First-principles data

We ran DFT (r2SCAN) on Ba2MgCuZn2 in Ibam and found that its 5p-projected electron count per Ba site in the occupied bands is 6.0, its EF-referenced center of mass of the occupied Ba 5p partial DOS is -14.19 eV, its 3d-projected electron count per Cu site in the occupied bands is 9.8, its EF-referenced center of mass of the occupied Cu 3d partial DOS is -2.87 eV, its 3d-projected electron count per Zn site in the occupied bands is 10 and its EF-referenced center of mass of the occupied Zn 3d partial DOS is -7.23 eV.

When SrMgAl in C2/m is calculated with DFT (r2SCAN), the ε2 at 0.5 eV excluding the intraband (Drude) term is 38, the ε2 at 0.75 eV excluding the intraband (Drude) term is 36, the ε2 at 1 eV excluding the intraband (Drude) term is 29, the ε2 at 1.25 eV excluding the intraband (Drude) term is 28, the ε2 at 1.5 eV excluding the intraband (Drude) term is 25 and the ε2 at 2 eV excluding the intraband (Drude) term is 18.